monoclinic ordered Cd0.125Hg0.125Zn0.75Se [Cm] by PBE → average distance d_avg from Cd to the 4 nearest atoms 2.636 Å, average distance d_avg from Hg to the 4 nearest atoms 2.659 Å
monoclinic ordered Mg0.5Cd0.5I2 [P2_1/m] by PBE+D3(BJ) → average distance d_avg from Cd to the 4 nearest atoms 2.810 Å
orthorhombic ordered Zn0.75Cd0.25S0.75Se0.25 [Amm2] by PBE → average distance d_avg from Cd to the 4 nearest atoms 2.551 Å